Calculated properties

Formula; Space group; System; Method; Remark; Result; measured
Co5Ni4; I4/mmm; -; DFT (r2SCAN); -; "density of states within about 0.2 eV of the Fermi level 0.916 states/eV per atom; spin polarisation near the Fermi level -70.67 %; largest spin moment on one atom 1.886 μB"; -
NiAl3; Pmmm; +1.6% biaxial strain in the (001) plane; DFT (r2SCAN); -; calculated band gap 0.00 eV; unstrained NiAl3 (Pnma): band gap 0 eV (metallic, no gap)
Mg2GeO4; C2/m; -; mTASK; doubtful; hole mass (harmonic mean over directions) 4.104 m_e; -
Sc4P3Bi; Pm-3m; -; MACE-MPA-0 (machine-learned potential); -; energy of formation -1.12 eV/atom; -
In5N2P3; Imm2; -; DFT (PBEsol); -; volume 20.8 Å³/atom; -
Li2BaNb2O7; I4/mmm; -; MACE-MPA-0 (machine-learned potential); -; energy of formation -2.74 eV/atom; -
ordered Ta0.5Nb0.5Pd3; P21/m; -; DFT (r2SCAN); -; density of states within about 0.4 eV of the Fermi level 0.527 states/eV per atom; -
Ta3Fe; Pm-3n; -; AM05; -; calculated band gap 0.00 eV; -
InGa3Al2N6; R3; -3% biaxial strain in the (11-20) plane, other dimensions held; DFT (r2SCAN); -; mean electron mass 0.24 m_e; -
CuHg2AlSe4; Cm; +2% uniaxial strain along [001]; hybrid DFT (HSE06); -; calculated smallest direct gap 0.610 eV; -
CsBrF2; P63/mmc; -; BLYP; without LO-TO splitting; top optical phonon 470 cm-1; -
MnNi2As; P4/mmm; -1.6% biaxial strain in the (001) plane; PBEsol+DMFT; -; "largest lasting moment of a d shell in the paramagnet 2.742 μB; largest instantaneous moment of a d shell 3.090 μB"; -
CaBi2TiO6; R3; -; DFT (PBEsol); -; energy of formation -2.24 eV/atom; -
Sc3Zn4Si4; Immm; -1.2% uniaxial strain along [010]; PET-OMAD-S (machine-learned potential); -; "energy relative to the unstrained cell 0.665 meV/atom; uniaxial stress, positive in tension -1.143 GPa"; -
V5CuC2; Immm; on the lattice of V5AuC2; DFT (r2SCAN); -; density of states within about 0.2 eV of the Fermi level 0.635 states/eV per atom; -
ordered Fe3Sn0.5Si0.5; R-3m; -; WC; -; net moment 1.32 μB/atom; -
BaRuO4; I41/amd; -; DFT (PBEsol); -; "onset of strong absorption (10 per μm) 3.012 eV; reflectance at 589 nm 14.45 %; refractive index at 589 nm 2.189; extinction coefficient at 589 nm 0.255; refractive index at 193 nm 1.918; extinction coefficient at 193 nm 1.147"; -
PdS6Br2; P-1; -0.5% uniaxial strain along [001]; r²SCAN+rVV10; -; "longest distance from S to its first shell of neighbours 2.296 Å; mean transverse strain 0.211 %"; -
Ti4Cu3; I4/mmm; -; MACE-MPA-0 (machine-learned potential); -; "shear modulus (Hill average) 52.05 GPa; Young's modulus (Hill average) 138.3 GPa; elastic constant C11 174.4 GPa; elastic constant C12 110.1 GPa; elastic constant C13 120.8 GPa; elastic constant C33 161.3 GPa"; -
HfSn2S5Se; Cm; at 1.5 GPa; hybrid DFT (HSE06); -; calculated band gap 1.31 eV; -
NaMnO2; P-1; -; PBEsol+DMFT; -; "largest lasting moment of a d shell in the paramagnet 3.891 μB; largest instantaneous moment of a d shell 3.970 μB"; -
NbAg4; R-3m; -; PBEsol+DMFT; -; calculated band gap 0.00 eV; -
In2B3N3P2; I-4m2; -; rSCAN; -; volume 13.1 Å³/atom; -
LaGa2; P6/mmm; +1% uniaxial strain along [1-100]; hybrid DFT (HSE06); -; "density of states within about 0.2 eV of the Fermi level 0.396 states/eV per atom; mean Fermi velocity 6.256 10⁵ m/s; energy relative to the unstrained cell 1.191 meV/atom; uniaxial stress, positive in tension 1.562 GPa"; -